bare Ru(0001), reaction BCl3 → BCl2* + Cl* (dissociative adsorption), 1.01 nm² cell by r2SCAN+rVV10 -> Bader charge of the reacting Ru atom at the transition state 0.07 e, Bader charge of the reacting B atom at the transition state 1.09 e, Bader charge of the reacting Cl atom at the transition state -0.49 e